1. orthorhombic Cs2InP2Rb [No. 72]: r2SCAN+rVV10 field gradient Vzz (Cs) -10.6 ×10²¹ V/m², field gradient's asymmetry (Cs) 0.72, quadrupole coupling size (Cs) 0.877 MHz, highest NQR line (Cs) 0.178 MHz, field gradient Vzz (Rb) -9.43 ×10²¹ V/m², field gradient's asymmetry (Rb) 0.26